We ran HISS on TaRuCoGa in F-43m (-1% biaxial strain in the (111) plane) and found that its DOS near E_F (about ±0.2 eV) is 0.229 states/eV per atom, its electron spin polarization in an energy window around E_F is 99.99 % and its largest on-site spin moment is 1.557 Bohr magnetons.
When Mg2CuAlS4 in I-42m is calculated with r²SCAN, the computed band gap is 2.63 eV.
When Cd5MgS3Se3 in No. 156 is calculated with GGA-PBEsol, the CBM effective mass is 0.11 mₑ.
We ran PET-OMat-S (machine-learned potential) on Ti2Fe2RhPdAl2 in No. 115 and found that its formation energy from the elements is -0.67 eV/atom.
When Ba2GaSe in Cmcm (+1.5% shear strain between [100] and [001]) is calculated with PET-MAD-S 1.6 (machine-learned potential), the strain energy is 0.797 meV atom⁻¹ and the shear component of the stress tensor is 0.440 GPa.
We ran HSE on LuBiO4 in No. 14 (+1% uniaxial deformation along [001]) and found that its computed band gap is 2.36 eV.
When C14H8N2 in No. 4 (pressurized to 3 GPa) is calculated with LDA (remark: doubtful: this method may have relaxed the cell to another structure than the given one), the directionally averaged hole effective mass (harmonic mean) is 1.843 mₑ.
We ran HSE on CdAl2O4 in Imma and found that its computed band gap is 3.88 eV.